Relaxed structures from a DFT study of Zr(NEtMe)4 adsorbed on Si(111), with one Cl on each top Si atom

They can include metastable forms and reference structures, such as a clean host or a free molecule. Learned potentials proposed many of the starting structures, and made any amorphous part.

A slab (C12Cl12H44N4Si72Zr), relaxed in r2SCAN+rVV10 with the first 36 atoms held:
145
Lattice="13.3149 0 0 -6.6574 11.531 0 0 0 35" pbc="T T F"
H 4.439 0 5
H 11.096 0 5
H 1.11 1.922 5
H 7.767 1.922 5
H -2.219 3.844 5
H 4.439 3.844 5
H 1.11 5.766 5
H 7.767 5.766 5
H -2.219 7.688 5
H 4.439 7.688 5
H -5.548 9.61 5
H 1.11 9.61 5
Si 4.438 0 6.495
Si 11.096 0 6.495
Si 1.11 1.922 6.495
Si 7.767 1.922 6.495
Si -2.219 3.844 6.495
Si 4.438 3.844 6.495
Si 1.11 5.766 6.495
Si 7.767 5.766 6.495
Si -2.219 7.687 6.495
Si 4.438 7.687 6.495
Si -5.548 9.609 6.495
Si 1.11 9.609 6.495
Si 0 0 7.28
Si 6.657 0 7.28
Si 3.329 1.922 7.28
Si 9.986 1.922 7.28
Si 0 3.844 7.28
Si 6.657 3.844 7.28
Si -3.329 5.766 7.28
Si 3.329 5.766 7.28
Si 0 7.687 7.28
Si 6.657 7.687 7.28
Si -3.329 9.609 7.28
Si 3.329 9.609 7.28
Si 0.001 0 9.627
Si 6.658 0 9.63
Si 3.33 1.921 9.628
Si 9.987 1.921 9.63
Si -0.001 3.843 9.627
Si 6.657 3.843 9.628
Si 3.33 5.766 9.627
Si 9.985 5.765 9.629
Si 0.002 7.685 9.626
Si 6.658 7.688 9.629
Si -3.328 9.608 9.629
Si 3.329 9.609 9.629
Si 2.219 0 10.413
Si 8.877 0 10.419
Si -1.107 1.921 10.415
Si 5.548 1.922 10.418
Si 2.219 3.844 10.406
Si 8.876 3.843 10.414
Si -1.11 5.765 10.41
Si 5.549 5.765 10.413
Si -4.438 7.687 10.418
Si 2.22 7.687 10.415
Si -1.107 9.606 10.411
Si 5.549 9.611 10.413
Si 2.218 0 12.768
Si -1.104 1.92 12.771
Si 5.545 1.923 12.776
Si 2.219 3.843 12.756
Si 8.875 3.841 12.77
Si -1.111 5.764 12.763
Si 5.549 5.764 12.768
Si -4.438 7.686 12.776
Si 2.22 7.684 12.771
Si -1.105 9.602 12.764
Si 5.55 9.613 12.767
Si 2.22 11.53 12.777
Si 11.099 0.002 13.544
Si 1.117 1.925 13.543
Si 7.765 1.921 13.543
Si -2.219 3.841 13.531
Si 4.432 3.849 13.539
Si 1.108 5.76 13.531
Si 7.766 5.763 13.543
Si -2.217 7.683 13.541
Si 4.443 7.69 13.531
Si -5.547 9.611 13.542
Si 1.112 9.605 13.543
Si -2.217 11.521 13.524
Cl 11.111 0.014 15.608
Cl 7.759 1.923 15.608
Cl 1.145 1.959 15.605
Cl -2.216 3.84 15.593
Cl 4.389 3.867 15.602
Cl 1.103 5.742 15.594
Cl 7.755 5.755 15.607
Cl -2.211 7.671 15.604
Cl 4.459 7.71 15.593
Cl -5.546 9.623 15.606
Cl 1.116 9.595 15.608
Cl -2.213 11.485 15.586
H 5.453 2.085 17.507
H 3.458 5.896 17.679
H -0.74 2.366 17.792
H 2.304 7.22 17.848
H 3.903 1.396 17.939
H -0.313 4.848 18.008
H 5.97 4.342 18.245
H 1.202 0.685 18.252
C 4.783 1.894 18.358
C 2.984 6.559 18.408
H -1.947 4.401 18.523
H 5.757 0.019 18.838
C -0.49 2.827 18.762
C -0.886 4.291 18.751
H 3.776 7.195 18.832
N 4.36 3.152 18.942
N 0.911 2.638 19.062
C 1.258 1.237 19.203
C 5.455 4.075 19.181
C 5.477 0.95 19.337
N 2.273 5.787 19.403
H -1.099 2.29 19.511
H 2.287 1.121 19.577
H 5.084 5.008 19.622
H 6.388 1.394 19.744
Zr 2.533 3.76 19.677
H -0.705 4.75 19.726
H 0.851 7.278 19.801
H 0.604 0.725 19.925
H 6.21 3.675 19.873
H 4.818 0.71 20.175
C 1.527 6.599 20.347
H 3.028 8.121 20.779
H 0.881 5.94 20.94
C 2.398 7.404 21.308
N 2.569 3.516 21.728
H 0.494 3.585 21.827
H 4.646 3.702 21.926
H 3.044 6.729 21.875
H 1.779 7.963 22.013
H 1.173 1.255 22.458
C 1.344 3.412 22.499
C 3.767 3.487 22.538
H 3.941 2.512 23.014
C 1.145 2.064 23.191
H 1.31 4.215 23.256
H 3.727 4.239 23.342
H 0.181 2.035 23.703
H 1.921 1.876 23.934

A slab (C12Cl12H44N4Si72Zr), relaxed in r2SCAN+rVV10 with the first 36 atoms held:
145
Lattice="13.3149 0 0 -6.6574 11.531 0 0 0 35" pbc="T T F"
H 4.439 0 5
H 11.096 0 5
H 1.11 1.922 5
H 7.767 1.922 5
H -2.219 3.844 5
H 4.439 3.844 5
H 1.11 5.766 5
H 7.767 5.766 5
H -2.219 7.688 5
H 4.439 7.688 5
H -5.548 9.61 5
H 1.11 9.61 5
Si 4.438 0 6.495
Si 11.096 0 6.495
Si 1.11 1.922 6.495
Si 7.767 1.922 6.495
Si -2.219 3.844 6.495
Si 4.438 3.844 6.495
Si 1.11 5.766 6.495
Si 7.767 5.766 6.495
Si -2.219 7.687 6.495
Si 4.438 7.687 6.495
Si -5.548 9.609 6.495
Si 1.11 9.609 6.495
Si 0 0 7.28
Si 6.657 0 7.28
Si 3.329 1.922 7.28
Si 9.986 1.922 7.28
Si 0 3.844 7.28
Si 6.657 3.844 7.28
Si -3.329 5.766 7.28
Si 3.329 5.766 7.28
Si 0 7.687 7.28
Si 6.657 7.687 7.28
Si -3.329 9.609 7.28
Si 3.329 9.609 7.28
Si 0.002 -0.001 9.628
Si 6.66 0.001 9.629
Si 3.329 1.921 9.63
Si 9.986 1.92 9.627
Si 0.002 3.845 9.627
Si 6.656 3.844 9.628
Si -3.327 5.763 9.625
Si 3.329 5.765 9.63
Si 0.002 7.688 9.627
Si 6.657 7.686 9.628
Si -3.328 9.61 9.629
Si 3.328 9.608 9.628
Si 2.22 0 10.421
Si 8.879 -0.001 10.418
Si -1.108 1.922 10.407
Si 5.549 1.923 10.416
Si 2.22 3.843 10.418
Si 8.875 3.842 10.409
Si -1.108 5.767 10.411
Si 5.548 5.766 10.418
Si -4.437 7.684 10.405
Si 2.22 7.686 10.417
Si -1.107 9.611 10.413
Si 5.546 9.609 10.411
Si 2.218 0.001 12.779
Si -1.105 1.921 12.758
Si 5.551 1.923 12.773
Si 2.219 3.84 12.774
Si 8.874 3.841 12.762
Si -1.108 5.768 12.766
Si 5.549 5.765 12.776
Si 2.219 7.685 12.774
Si 8.878 7.681 12.756
Si -1.105 9.611 12.767
Si 5.546 9.609 12.764
Si 2.225 11.53 12.775
Si 4.442 0 13.537
Si 11.105 0.004 13.54
Si 7.772 1.92 13.542
Si -2.219 3.843 13.518
Si 4.438 3.843 13.544
Si 1.109 5.763 13.542
Si 7.771 5.763 13.54
Si -2.22 7.692 13.53
Si 4.439 7.689 13.543
Si 1.113 9.61 13.545
Si 7.767 9.598 13.521
Si 1.105 1.923 13.551
Cl 4.46 0.006 15.602
Cl 11.142 0.029 15.603
Cl 1.066 1.928 15.614
Cl 7.793 1.921 15.606
Cl 4.43 3.838 15.608
Cl -2.225 3.851 15.58
Cl 1.099 5.757 15.607
Cl 7.782 5.752 15.603
Cl -2.232 7.713 15.593
Cl 4.434 7.696 15.607
Cl 1.12 9.616 15.608
Cl 7.758 9.553 15.581
H 2.261 0.004 17.379
H -1.321 5.905 17.568
H 9.596 0.393 17.948
H 2.988 2.182 17.923
H -0.426 3.65 17.95
H 10.153 2.818 18.011
H -5.893 10.915 18.036
H 4.819 10.237 18.272
C -4.955 11.407 18.317
H 8.521 2.539 18.625
H -2.433 5.032 18.636
C -1.43 5.455 18.556
H 0.631 4.859 18.662
C 9.58 2.359 18.82
C -0.363 4.387 18.769
H -3.972 9.524 18.76
C 9.873 0.874 18.901
N 1.392 1.176 18.881
C 2.545 2.056 18.924
N 11.26 0.611 19.215
C -4.166 10.485 19.245
H 2.256 3.047 19.285
H -1.338 6.253 19.295
C 4.886 10.719 19.259
H -3.203 10.92 19.515
H 3.343 1.688 19.585
H 5.901 10.53 19.641
H 9.227 0.409 19.666
H 9.849 2.863 19.752
Zr -0.38 1.633 19.873
H 4.2 10.188 19.936
N -0.448 3.68 20.036
H -4.724 10.301 20.167
H 0.638 5.141 21.11
C -0.275 4.53 21.192
H -1.115 5.222 21.339
H 1.851 1.708 21.733
N -0.126 1.007 21.812
H 4.741 11.519 22.03
H -0.195 3.917 22.091
C 1.168 1.214 22.432
C 12.253 0.28 22.648
H 1.636 0.261 22.724
H 6.06 10.877 23.009
H 1.115 1.845 23.329
H 11.256 1.997 23.507
C 11.741 1.079 23.845
H 11.015 0.495 24.415
H -0.765 1.35 24.525

A slab (C12Cl12H44N4Si72Zr), relaxed in r2SCAN+rVV10 with the first 36 atoms held:
145
Lattice="13.3149 0 0 -6.6574 11.531 0 0 0 35" pbc="T T F"
H 4.439 0 5
H 11.096 0 5
H 1.11 1.922 5
H 7.767 1.922 5
H -2.219 3.844 5
H 4.439 3.844 5
H 1.11 5.766 5
H 7.767 5.766 5
H -2.219 7.688 5
H 4.439 7.688 5
H -5.548 9.61 5
H 1.11 9.61 5
Si 4.438 0 6.495
Si 11.096 0 6.495
Si 1.11 1.922 6.495
Si 7.767 1.922 6.495
Si -2.219 3.844 6.495
Si 4.438 3.844 6.495
Si 1.11 5.766 6.495
Si 7.767 5.766 6.495
Si -2.219 7.687 6.495
Si 4.438 7.687 6.495
Si -5.548 9.609 6.495
Si 1.11 9.609 6.495
Si 0 0 7.28
Si 6.657 0 7.28
Si 3.329 1.922 7.28
Si 9.986 1.922 7.28
Si 0 3.844 7.28
Si 6.657 3.844 7.28
Si -3.329 5.766 7.28
Si 3.329 5.766 7.28
Si 0 7.687 7.28
Si 6.657 7.687 7.28
Si -3.329 9.609 7.28
Si 3.329 9.609 7.28
Si 0.001 0 9.626
Si 6.657 0 9.63
Si 3.328 1.92 9.628
Si 9.986 1.919 9.63
Si -0.001 3.843 9.627
Si 6.656 3.841 9.627
Si 3.329 5.765 9.628
Si 9.984 5.765 9.629
Si 0.002 7.685 9.626
Si 6.658 7.688 9.628
Si -3.329 9.608 9.63
Si 3.327 9.608 9.631
Si 2.218 -0.001 10.415
Si -1.108 1.92 10.414
Si 5.546 1.922 10.418
Si 2.218 3.843 10.41
Si 8.873 3.842 10.411
Si -1.11 5.766 10.41
Si 5.549 5.765 10.41
Si -4.439 7.687 10.418
Si 2.219 7.684 10.418
Si -1.107 9.606 10.412
Si 5.548 9.611 10.412
Si 2.218 11.53 10.42
Si -1.105 1.918 12.769
Si 5.543 1.923 12.776
Si 2.216 3.842 12.762
Si 8.871 3.84 12.765
Si -1.111 5.764 12.762
Si 5.549 5.764 12.762
Si 2.217 7.679 12.776
Si 8.876 7.686 12.775
Si -1.105 9.601 12.766
Si 5.548 9.612 12.766
Si -4.44 11.53 12.771
Si 2.218 11.529 12.779
Si 11.097 0.001 13.544
Si 1.114 1.923 13.546
Si 7.762 1.92 13.544
Si 11.092 3.841 13.518
Si 4.432 3.851 13.537
Si 1.103 5.756 13.545
Si 7.765 5.762 13.541
Si -2.219 7.682 13.541
Si 4.443 7.688 13.526
Si 1.112 9.602 13.545
Si 7.766 9.609 13.543
Si -2.217 11.521 13.527
Cl 11.108 0.01 15.608
Cl 7.749 1.925 15.609
Cl 1.125 1.95 15.612
Cl 11.083 3.84 15.579
Cl 4.4 3.889 15.599
Cl 1.087 5.717 15.607
Cl 7.758 5.757 15.604
Cl -2.211 7.67 15.605
Cl 4.466 7.702 15.588
Cl -5.548 9.62 15.607
Cl 1.118 9.585 15.61
Cl -2.207 11.484 15.588
H 2.498 7.108 17.636
H 3.443 1.611 17.701
H 5.134 2.108 17.667
H -0.959 2.193 17.683
H 3.647 5.803 17.892
H -0.75 4.68 18.142
H 0.992 0.557 18.34
C 4.284 1.905 18.334
C 2.997 6.512 18.416
H 10.934 4.074 18.461
H 4.598 7.954 18.638
C -0.826 2.59 18.703
C -1.339 4.014 18.779
H 4.557 1.034 18.949
H 0.357 7.064 18.873
H 5.768 4.097 18.994
N 0.56 2.499 19.106
N 3.937 3.071 19.114
N 2.002 5.757 19.161
C 0.99 1.124 19.284
C 3.86 7.446 19.265
H 11.876 1.948 19.357
H 2.015 1.079 19.681
Zr 2.08 3.764 19.694
C 0.935 6.589 19.681
C 5.078 3.699 19.759
H -1.283 4.382 19.807
H 3.264 8.217 19.757
H 0.347 0.584 19.995
H 4.398 6.889 20.035
H 6.344 1.978 20.169
H 4.718 4.573 20.321
H 0.238 5.992 20.276
H 1.305 7.387 20.338
C 5.854 2.79 20.709
H 6.628 3.353 21.235
H 5.18 2.352 21.448
N 1.974 3.852 21.765
H 2.852 5.734 21.835
H 0.785 2.136 21.967
C 2.521 4.958 22.534
C 1.285 2.881 22.591
H 4.51 4.168 22.878
H 1.72 5.413 23.142
H 0.514 3.36 23.215
H 1.959 2.338 23.269
C 3.684 4.59 23.453
H 4.048 5.474 23.98
H 3.387 3.857 24.205

The free adsorbate (C12H32N4Zr), relaxed in r2SCAN+rVV10:
49
C12H32N4Zr
Zr 0.142 0.047 -0.056
C -3.236 2.105 -1.432
C -2.567 1.406 -0.25
N -1.857 0.186 -0.592
C -2.73 -0.866 -1.066
H -2.515 2.297 -2.229
H -4.04 1.496 -1.848
H -3.671 3.057 -1.12
H -3.335 1.198 0.516
H -1.858 2.102 0.222
H -2.17 -1.796 -1.183
H -3.551 -1.062 -0.356
H -3.189 -0.637 -2.037
C -1.586 0.478 3.504
C -0.461 -0.269 2.792
N 0.365 0.552 1.921
C 1.157 1.541 2.613
H -2.234 0.97 2.777
H -1.192 1.238 4.18
H -2.191 -0.211 4.097
H 0.172 -0.776 3.54
H -0.907 -1.077 2.189
H 0.549 2.318 3.097
H 1.82 2.043 1.905
H 1.779 1.082 3.396
C 0.073 -3.685 -1.817
C 0.777 -2.346 -1.609
N 0.817 -1.888 -0.232
C 1.597 -2.724 0.649
H -0.934 -3.666 -1.396
H 0.623 -4.494 -1.334
H 0.001 -3.921 -2.88
H 1.798 -2.416 -2.025
H 0.26 -1.582 -2.216
H 1.68 -2.252 1.63
H 2.618 -2.879 0.264
H 1.153 -3.718 0.797
C 3.427 0.262 -0.542
C 2.748 1.434 -1.228
N 1.308 1.43 -1.068
C 0.717 2.589 -1.707
H 4.511 0.341 -0.636
H 3.116 -0.688 -0.98
H 3.184 0.235 0.525
H 3.014 1.434 -2.299
H 3.156 2.376 -0.823
H 0.9 2.598 -2.792
H 1.126 3.527 -1.302
H -0.365 2.609 -1.56
